- RbK5As2 (space group P3m1), neutral K vacancy (next to 3 As, 3 K and 3 Rb), 24-atom cell, from the pure elements: r²SCAN formation energy 1.21 eV
- rhombohedral AgCl (space group R3m, no. 160), neutral vacant chlorine site (site 2 of 3), 24-atom host supercell: mBJ calculated widest DOS gap near the Fermi level E_F 2.752 eV, calculated gap between the highest occupied and lowest unoccupied levels 0.000 eV [measured: undoped AgCl (rock-salt, Fm-3m): band gap = 3.2 eV (300 K, indirect)]
- SrAgAuSnS4 (space group C2): HSE directionally averaged hole effective mass (harmonic mean) 0.494 m_e, mixing enthalpy with respect to I222 SrAu2SnS4 and I222 SrAg2SnS4 3.972 meV/atom
- orthorhombic NiCuMn2Ca2As4 (space group I2_12_12_1, no. 24): GGA-PBEsol density of states within about 0.4 eV of the Fermi energy 0.657 states/eV per atom, DOS spin polarization near E_F -30.48 %, largest local spin magnetic moment μ_spin 3.171 μ_B, mixing enthalpy with respect to P-4m2 Ca2Cu3NiAs4 and P-4m2 Ca2Mn3NiAs4 -24.26 meV/atom